First-principles data

Within GAM, triclinic BiSe2 in P-1 (at 2 GPa) is found to have a computed band gap of 0.35 eV.

hexagonal Ir2PbGa2 in P63/mmc was studied in GGA-PBEsol, where its bulk modulus equals 134 GPa.

Y3TaO7 in Cmcm was studied in r2SCAN meta-GGA, where its longest distance from Ta to its first shell of neighbours equals 1.992 Å.

Within GGA-PBEsol, Ti5CuNi2 in P4/mmm is found to have a volume of 13.9 Å³/atom.

Within GGA-PBEsol, tetragonal MgCdY6Si4 in P4/mmm (on the lattice of MgCdY6Al4) is found to have a density of states within about 0.4 eV of the Fermi level of 0.865 states/eV per atom.

tetragonal Hf2CoIn in P4/mmm was studied in GGA-PBEsol, where its lowest optical phonon at the zone centre (negative if imaginary) equals 59.39 cm⁻¹.

rhombohedral CuNbO3 in R-3 was studied in HSE06 hybrid DFT (remark: doubtful: it includes the strain energy of another functional's geometry), where its energy of formation equals -2.00 eV/atom.

Within evGW0@r2SCAN, trigonal Zn6STe5 in P3m1 is found to have a computed band gap of 1.73 eV.

Within MS0, cubic ReNiSn in P-43m (at 10 GPa) is found to have a density of states within about 0.4 eV of the Fermi level of 0.837 states/eV per atom, a spin polarisation near the Fermi level of 4.45 % and a largest spin moment on one atom of 0.341 μB.

monoclinic Sc2AlInTe6 in Cm was studied in rev-vdW-DF2, where its density of states within about 0.2 eV of the Fermi level equals 0.149 states/eV per atom.

Within r2SCAN meta-GGA, rhombohedral B7As3Sb4 in R3 (-3.6% biaxial strain in the (0001) plane, other dimensions held) (remark: doubtful: two programs disagree under PBEsol) is found to have an energy relative to the unstrained cell of 45.97 meV/atom.

monoclinic Te2SeSO8 in Cm (-1.6% uniaxial strain along [100]) was studied in HSE06 hybrid DFT, where its volume equals 15.4 Å³/atom.

orthorhombic Au4Mg3 in Immm was studied in optB88-vdW, where its density of states within about 0.2 eV of the Fermi level equals 0.272 states/eV per atom.

tetragonal PbZn4Se5 in I4/mmm was studied in optPBE-vdW, where its energy of formation equals -0.39 eV/atom.

Within BLYP, tetragonal MnAl3 in P42/mnm (+1.6% biaxial strain in the (001) plane) is found to have a density of states within about 0.4 eV of the Fermi level of 0.356 states/eV per atom, a spin polarisation near the Fermi level of 1.16 % and a largest spin moment on one atom of 0.947 μB.

monoclinic C3F3BrN2S3 in P21/m was studied in r2SCAN+D3(BJ)+SOC, where its mean electron mass equals 3.54 m_e.